| Crystal | Functional | Remark | Result |
|---|---|---|---|
| one Cu atom on free-standing pristine graphene, at 2% biaxial tension | HSE06+rVV10 on r2SCAN+rVV10 geometries | not checked against measurements | E_b for penetration through the sheet, from the landing site 8.96 eV |
| one Al atom on free-standing monolayer 1H-MoS2 with a 21.8° tilt boundary of pentagons and heptagons, with Mo-Mo bonds | HSE06+rVV10 on r2SCAN+rVV10 geometries | not checked against measurements; the top is a crossing of two electronic states; a trap on the path costs more to leave; assumes that the spin changes freely; leaving the opening costs more; this method shows no barrier at that structure | E_b for penetration through the sheet, from the landing site -0.04 eV |
| single W atom on freestanding 1T-TiS2 monolayer with one S vacancy in the top S layer | HSE06+rVV10 on r2SCAN+rVV10 geometries | not checked against measurements; a lower path may be missing; a trap on the path costs more to leave; from below, a trap on the path costs more to leave; the highest hop lies on one face, not in the crossing | penetration barrier from above, relative to the landing site 0.93 eV; permeation barrier through the sheet from the lower side, relative to the adsorption site where the atom lands 1.30 eV |
| single Mn atom on unsupported graphene with one V_C point defect | rev-vdW-DF2 on r2SCAN+rVV10 geometries | not checked against measurements; leaving the opening costs more | E_b for penetration through the sheet, from the landing site 2.79 eV |
| single Pt atom on free-standing ML 1H-MoS2 with one empty S column | HSE06+rVV10 on r2SCAN+rVV10 geometries | not checked against measurements | E_b for penetration through the sheet, from the landing site 2.66 eV |
| one Au atom on a free-standing pristine MoSe2 monolayer with the trigonal prismatic 1H structure | RPBE on r2SCAN+rVV10 geometries | not checked against measurements | E_b for penetration through the sheet, from the landing site 4.54 eV |
| single Co atom on freestanding 1T-TiS2 monolayer with two S vacancies at nearest sites on opposite faces | r2SCAN+rVV10 | not checked against measurements; the empty opening is metastable | E_b for penetration through the sheet, from the landing site 1.32 eV; energy barrier for passing through the monolayer from its lowest-energy site 1.34 eV |
| Ru adatom on free-standing single-layer 1H-MoS2 with a 21.8° tilt boundary of 5- and 7-fold rings containing Mo-Mo bonds | HSE06+rVV10 on r2SCAN+rVV10 geometries | not checked against measurements; assumes that the spin changes freely; leaving the opening costs more | E_b for penetration through the sheet, from the landing site 1.17 eV |
| one Ir atom on free-standing monolayer 1H-MoTe2 with O in place of one Te of the upper face | RPBE on r2SCAN+rVV10 geometries | not checked against measurements; may not be converged; a trap on the path costs more to leave; from below, a trap on the path costs more to leave | penetration barrier from above, relative to the landing site 0.21 eV; permeation barrier through the sheet from the lower side, relative to the adsorption site where the atom lands 0.22 eV |
| single Bi atom on free-standing ML 1H-MoTe2 with one empty Te column | RPBE on r2SCAN+rVV10 geometries | not checked against measurements; leaving the opening costs more | E_b for penetration through the sheet, from the landing site 0.85 eV |
| Fe/InSe monolayer with one upper-face Se monovacancy (one Fe atom, no substrate) | r2SCAN+rVV10 | not checked against measurements; leaving the opening costs more | penetration barrier from above, relative to the landing site 0.97 eV; permeation barrier through the sheet from the lower side, relative to the adsorption site where the atom lands 0.58 eV; energy barrier for passing through the monolayer from its lowest-energy site 2.02 eV |
| one Pb atom on free-standing monolayer 1H-TaS2 with two S vacancies, one in each face and as close as they can be | r2SCAN+rVV10 on rev-vdW-DF2 geometries | not checked against measurements; noisy, as this method makes the sheet falsely magnetic | E_b for penetration through the sheet, from the landing site 2.73 eV |
| Ag single atom on defective free-standing 1H-MoSe2 monolayer with one missing Mo atom | r2SCAN+rVV10 | not checked against measurements; the atom falls into the opening, which then holds it; leaving the opening costs more | E_b for penetration through the sheet, from the landing site 0.00 eV |
| lone indium adatom on suspended monolayer graphene with a subnanometre pore of one missing C6 ring, its 6 rim atoms replaced by oxygen | r2SCAN+rVV10 | not checked against measurements; leaving the opening costs more | E_b for penetration through the sheet, from the landing site 0.01 eV |
| Pt single atom on free-standing graphene with a V_C defect whose 3 nearest-neighbour atoms are substituted by N | r2SCAN+rVV10 | not checked against measurements; assumes that the spin changes freely | E_b for penetration through the sheet, from the landing site 2.38 eV |
| one Rh atom on a free-standing pristine TaS2 monolayer with the trigonal prismatic 1H structure | RPBE on rev-vdW-DF2 geometries | not checked against measurements; a trap on the path costs more to leave | E_b for penetration through the sheet, from the landing site 2.47 eV |
| one Bi atom on a free-standing trigonal-prismatic (1H) MoSe2 monolayer missing one Se atom from its upper face | RPBE on r2SCAN+rVV10 geometries | not checked against measurements; the saddle is unconfirmed | penetration barrier from above, relative to the landing site 6.67 eV; permeation barrier through the sheet from the lower side, relative to the adsorption site where the atom lands 4.40 eV |
| one Ca atom on a free-standing trigonal-prismatic (1H) MoS2 monolayer missing one S atom from its upper face | HSE06+rVV10 on r2SCAN+rVV10 geometries | not checked against measurements; an electronic state is unsure | penetration barrier from above, relative to the landing site 7.56 eV; permeation barrier through the sheet from the lower side, relative to the adsorption site where the atom lands 6.44 eV |
| one Ni atom on a free-standing trigonal-prismatic (1H) WSe2 monolayer missing one Se atom from its upper face | rev-vdW-DF2 on r2SCAN+rVV10 geometries | not checked against measurements; the path crosses beside the opening | penetration barrier from above, relative to the landing site 2.94 eV; permeation barrier through the sheet from the lower side, relative to the adsorption site where the atom lands 1.19 eV |
| single Ni atom on freestanding 1T-PtSe2 monolayer with one Se vacancy in the top Se layer | r2SCAN+rVV10 | not checked against measurements | penetration barrier from above, relative to the landing site 1.23 eV; permeation barrier through the sheet from the lower side, relative to the adsorption site where the atom lands 0.03 eV |
| one Ir atom on suspended single-layer 1H-WS2 with a vacancy cluster of one W plus three nearest-neighbour S atoms, cut from the top face | r2SCAN+rVV10 | not checked against measurements; the atom falls into the opening, which then holds it; leaving the opening costs more | penetration barrier from above, relative to the landing site 0.00 eV; permeation barrier through the sheet from the lower side, relative to the adsorption site where the atom lands 0.00 eV |
| one Ti atom on suspended single-layer 1H-WSe2 with a vacancy cluster of one W plus three nearest-neighbour Se atoms, cut from the top face | HSE06+rVV10 on r2SCAN+rVV10 geometries | not checked against measurements; assumes that the spin changes freely; leaving the opening costs more | penetration barrier from above, relative to the landing site 0.12 eV; permeation barrier through the sheet from the lower side, relative to the adsorption site where the atom lands 0.00 eV |
| Fe adatom on free-standing graphene with a 21.8° tilt grain boundary of pentagon-heptagon pairs | HSE06+rVV10 on r2SCAN+rVV10 geometries | not checked against measurements | E_b for penetration through the sheet, from the landing site 4.80 eV |
| one Sb atom on free-standing monolayer 1H-MoS2 with two neighbouring empty S columns | HSE06+rVV10 on r2SCAN+rVV10 geometries | not checked against measurements; leaving the opening costs more | E_b for penetration through the sheet, from the landing site 2.05 eV |
| one Sr atom on a free-standing pristine WS2 monolayer with the trigonal prismatic 1H structure | HSE06+rVV10 on r2SCAN+rVV10 geometries | not checked against measurements; assumes that the spin changes freely | E_b for penetration through the sheet, from the landing site 8.83 eV |
| Cr/h-BN free-standing monolayer with a pentagon-heptagon grain boundary, tilt angle 21.8°, homoelemental N-N bonds (one Cr atom) | RPBE on r2SCAN+rVV10 geometries | not checked against measurements; a trap on the path costs more to leave; from below, a trap on the path costs more to leave | penetration barrier from above, relative to the landing site 1.16 eV; permeation barrier through the sheet from the lower side, relative to the adsorption site where the atom lands 1.19 eV |
| Ru/GaS monolayer with one upper-face S monovacancy (one Ru atom, no substrate) | r2SCAN+rVV10 | not checked against measurements; a trap on the path costs more to leave; from below, a trap on the path costs more to leave; the highest hop lies on one face, not in the crossing; leaving the opening costs more | penetration barrier from above, relative to the landing site 2.96 eV; permeation barrier through the sheet from the lower side, relative to the adsorption site where the atom lands 0.08 eV |
| one Mo atom adsorbed on 6% biaxially tensile-strained free-standing pristine monolayer 1H-MoS2 | r2SCAN+rVV10 | not checked against measurements; may not be converged; a trap on the path costs more to leave; assumes that the spin changes freely | E_b for penetration through the sheet, from the landing site 0.13 eV |
| one Cs atom on unsupported monolayer h-BN with one missing N atom | r2SCAN+rVV10 | not checked against measurements; assumes that the spin changes freely | penetration barrier from above, relative to the landing site 10.03 eV; permeation barrier through the sheet from the lower side, relative to the adsorption site where the atom lands 10.03 eV |
| single Cs atom on freestanding 1T-PtS2 monolayer with one S vacancy in the top S layer | RPBE on r2SCAN+rVV10 geometries | not checked against measurements | penetration barrier from above, relative to the landing site 6.09 eV; permeation barrier through the sheet from the lower side, relative to the adsorption site where the atom lands 5.88 eV |
| one Al atom on free-standing graphene with a single C vacancy whose 3 rim atoms are replaced by N | RPBE on r2SCAN+rVV10 geometries | not checked against measurements; leaving the opening costs more | E_b for penetration through the sheet, from the landing site 2.07 eV |
| one Ni atom on free-standing graphene with a trivacancy | r2SCAN+rVV10 | not checked against measurements; the atom falls into the opening, which then holds it; leaving the opening costs more | E_b for penetration through the sheet, from the landing site 0.00 eV |